Simulation summary

- TmAgTe₂ in P3̄m1, trigonal: r2SCAN+rVV10 density 7.93 g/cm³, energy above competing phases 8 meV/atom; vs observed: TmAgTe2 (trigonal, CuScS2 type, P3m1): density 7.93 g/cm³ (X-ray)
- Na₂AgIn₃ in Fmm2, orthorhombic, non-spin-polarized: r2SCAN+rVV10 density 5.81 g/cm³, cohesive energy 2.38 eV/atom, states at Fermi level 0.343 per eV per atom
- ordered Zr₀.₃₇₅Ti₀.₆₂₅N in R3̄m, rhombohedral: r2SCAN meta-GGA density 6.19 g/cm³, energy above competing phases 61 meV/atom, cohesive energy 6.80 eV/atom, states at Fermi level 0.41 per eV per atom
- Ca₃GeSi₂O₉ in P1̄, triclinic: r2SCAN meta-GGA density 3.19 g/cm³, energy above competing phases 10 meV/atom, cohesive energy 6.02 eV/atom
- MgPd₆Cu₂ in P4₂/mnm, tetragonal: r2SCAN meta-GGA density 10.21 g/cm³, energy above competing phases 25 meV/atom, cohesive energy 4.04 eV/atom, states at Fermi level 0.65 per eV per atom
- Ta₅Ga₃ in I4/mcm, tetragonal: r2SCAN meta-GGA density 13.94 g/cm³, energy above competing phases 14 meV/atom, cohesive energy 6.37 eV/atom, states at Fermi level 0.54 per eV per atom
- Cd₂ZnTe₂S in Cmc2₁, orthorhombic: r2SCAN+rVV10 density 5.56 g/cm³, energy above competing phases 57 meV/atom, cohesive energy 2.67 eV/atom
- Mo3N2 in R-3m: DFT (PBEsol) density 9.53 g/cm³, energy above competing phases 6 meV/atom, states at Fermi level 0.53 per eV per atom
- CdS in P6₂22, hexagonal: r2SCAN meta-GGA density 5.33 g/cm³, energy above competing phases 93 meV/atom, cohesive energy 2.73 eV/atom; vs observed: CdS (P63mc): cohesive energy 538 kJ/mol (heats of formation); CdS (phase not stated): density 4.82 g/cm³ (single crystal, hexagonal, class 6mm)
- hexagonal close-packed Mg: r2SCAN+rVV10 density 1.80 g/cm³, cohesive energy 1.82 eV/atom, states at Fermi level 0.364 per eV per atom; vs observed: density 1.74 g/cm³ (hex), cohesive energy 146 kJ/mol (hcp, 0 K)
- Cu₂MgSiTeSe₃ in Pmn2₁, orthorhombic: r2SCAN+rVV10 density 4.90 g/cm³, energy above competing phases 57 meV/atom, cohesive energy 3.73 eV/atom
- TiSnO4 in P-421m: r2SCAN meta-GGA density 5.67 g/cm³, energy above competing phases 43 meV/atom, cohesive energy 5.77 eV/atom
- SrAgIn4 in Cmcm: r2SCAN+rVV10 density 7.15 g/cm³, cohesive energy 2.97 eV/atom, states at Fermi level 0.294 per eV per atom
- SrCaAg in C2/m, monoclinic: r2SCAN meta-GGA density 3.67 g/cm³, energy above competing phases 13 meV/atom, cohesive energy 2.45 eV/atom, states at Fermi level 0.69 per eV per atom
- Y₃ZrO₆ in P2₁/m, monoclinic: r2SCAN meta-GGA density 5.70 g/cm³, energy above competing phases 151 meV/atom, cohesive energy 7.13 eV/atom
- LaSi in Cmcm: r2SCAN meta-GGA density 5.35 g/cm³, energy above competing phases -32 meV/atom, cohesive energy 5.11 eV/atom, states at Fermi level 0.46 per eV per atom; vs observed: LaSi (orthorhombic, Pnma): density 5.386 g/cm³ (X-ray density)
- BaGa(BO3)F2 in P63/m: r2SCAN meta-GGA density 5.07 g/cm³, energy above competing phases -21 meV/atom, cohesive energy 5.69 eV/atom
- La₂CoGaO₆ in R3̄, rhombohedral: r2SCAN+rVV10 density 7.42 g/cm³, energy above competing phases -10 meV/atom, cohesive energy 6.20 eV/atom
- RbCuPdS₅ in P2₁/m, monoclinic: r2SCAN+rVV10 density 4.00 g/cm³, energy above competing phases -25 meV/atom, cohesive energy 3.65 eV/atom
- TiGe₁₆Si₁₅S₄₈ in P1, triclinic: r2SCAN+D4 density 2.80 g/cm³, energy above competing phases 35 meV/atom
- CsCl-type LiAg in Pm3̄m, cubic: r2SCAN meta-GGA density 6.12 g/cm³, energy above competing phases 8 meV/atom, cohesive energy 2.38 eV/atom, states at Fermi level 0.28 per eV per atom; vs observed: density 5.99 g/cm³ (CsCl type)
- Sm₂(CN₂)₃ in C2/m, monoclinic: r2SCAN meta-GGA density 4.68 g/cm³, energy above competing phases -272 meV/atom
- Nb₂Be₃Si in Fmmm, orthorhombic: r2SCAN meta-GGA density 5.49 g/cm³, energy above competing phases 39 meV/atom, cohesive energy 5.27 eV/atom, states at Fermi level 0.20 per eV per atom
- Sr3CuAg2 in Pnma: r2SCAN+rVV10 density 4.96 g/cm³, energy above competing phases 25 meV/atom, cohesive energy 2.88 eV/atom, states at Fermi level 0.48 per eV per atom